Calculated properties

[PBEsol on HSE06 geometries] beta-Ga2O3 (space group C2/m), P on O's site, charge 0, spin 1/2, on the O site with 3 Ga at a mean 1.91 Å, about Cs symmetry (remark: this charge is never the stable one): net spin on all the Ga atoms = 0.08 electrons, net spin on all the O atoms = 0.32 electrons, net spin on all the P atoms = 0.60 electrons
[r²SCAN on HSE06 geometries] wurtzite gallium mononitride (space group P6_3mc), Ge dopant on a N site (GeN), defect charge +2, electron spin 3/2, point symmetry close to C_3v: net spin on all the Ga atoms = 0.55 electrons, net spin on all the Ge atoms = 1.22 electrons, net spin on all the N atoms = 1.23 electrons
[r²SCAN on HSE06 geometries] monoclinic indium gallium zinc oxide (space group P2/m), indium–oxygen divacancy (VIn–VO), Ga and Zn ordered in rows, charge 0, spin 1/2, on the In site with 6 O at a mean 2.19 Å and the O site with 3 In and 1 Zn at a mean 2.12 Å, about Cs symmetry: net spin on all the Ga atoms = 0.00 electrons, net spin on all the In atoms = -0.01 electrons, net spin on all the O atoms = 0.99 electrons, net spin on all the Zn atoms = 0.03 electrons
[HSE06] zinc-blende gallium monophosphide, Ga self-interstitial (Ga_{i}), charge state 0, total spin 1/2, point group approx. Cs (remark: this charge is never the stable one; the state is in doubt): net spin on all the Ga atoms = 0.66 electrons, net spin on all the P atoms = 0.34 electrons
[r²SCAN on HSE06 geometries] diamond cubic elemental silicon (space group Fd-3m), pair made of Ga at a substitutional site and In at a substitutional site (GaSi–InSi), defect charge -1, electron spin 1/2, point symmetry close to C_3v: net spin on all the Ga atoms = 0.27 electrons, net spin on all the In atoms = 0.21 electrons, net spin on all the Si atoms = 0.52 electrons